Calculated properties

* the first transition state in the aqueous cleavage of the Al-As bond of Al(OH)2(H2O)-AsH2 (a cluster model of AlAs) by H3PO4, 3 further explicit waters, etchant at 1 mol/L, a path on which the metal first binds the new group; at this point: Al-O forms: B3LYP-D4/C-PCM Al-As distance (bond to the leaving group) 2.438 Å, magnitude of the imaginary frequency 72 cm-1, Al-O distance (forming bond) 2.674 Å, angle between the forming bond and the bond to the leaving group 82 degrees